First-principles data

Calculations on an atomically thin sheet of alpha-PbO (P4/nmm) (2 layers) with DFT (LDA) yield a valence band maximum below the vacuum level of 4.43 eV.
With DFT-PBEsol, we obtain for an atomically thin sheet of Sb4Se5S a valence band maximum below the vacuum level of 5.72 eV.
With DFT-r2SCAN, we obtain for the (110) surface of GeSiO4 (C2221) (14.9 Å film) a valence band maximum below the vacuum level of 8.61 eV.
Calculations on the In2PSb (11-20) surface (R3m) (8.8 Å film) with DFT-PBEsol yield a valence band maximum below the vacuum level of 4.86 eV.
In experiments on SiO2 (amorphous), the ionisation energy is 9.4 eV. Calculations on the (110) surface of orthorhombic tridymite (SiO2) (C2221) (4.3 Å film) with DFT-PBEsol yield a valence band maximum below the vacuum level of 8.37 eV.
With HSE06@PBE, we obtain for a (11-20) film of GaAlPSb (about 8 Å thick (on the ordered crystal's own axes), with N for the outermost Sb) a valence band maximum below the vacuum level of 5.69 eV.
With DFT-r2SCAN, we obtain for the (001) surface of rock-salt ScN (Fm-3m) (8.9 Å film) a valence band maximum below the vacuum level of 3.65 eV.
Calculations on the SnSiGe2 (11-20) surface (P3m1) (4.1 Å film, hydrogen-capped) with DFT-PBE yield a valence band maximum below the vacuum level of 5.42 eV.
With DFT-PBE, we obtain for the (11-20) surface of indium scandium oxide (InScO3) (R3c) (10.8 Å film) a valence band maximum below the vacuum level of 6.68 eV.
Calculations on the (11-20) surface of indium gallium phosphide (In2Ga3P5) (R3m) (5.9 Å film) with DFT-PBEsol yield a valence band maximum below the vacuum level of 5.34 eV.
With revTPSS, we obtain for a sheet of W2MoTe4Se2 a valence band maximum below the vacuum level of 4.87 eV.
When BaTe (cubic, Fm-3m) is measured, the ionisation energy is 4.8 eV (298 K, photoelectric threshold). Calculations on the B1 BaTe (110) surface (9.8 Å film) with HSEsol yield a valence band maximum below the vacuum level of 4.55 eV.
With PW91, we obtain for the (010) surface of Cd3SSeTe (Imm2) (11.1 Å film) a valence band maximum below the vacuum level of 5.44 eV.
With DFT-HSE06, we obtain for the wurtzite InN (10-10) surface (15.5 Å film) a valence band maximum below the vacuum level of 5.63 eV.
With DFT-PBE, we obtain for the (010) surface of tantalum vanadium oxide (TaVO5) (P21/m) (3.7 Å film) a valence band maximum below the vacuum level of 6.95 eV.
With HSE06@PBE, we obtain for the (11-20) surface of magnesium zinc telluride (MgZnTe2) (P3m1) (6.6 Å film) a valence band maximum below the vacuum level of 6.06 eV.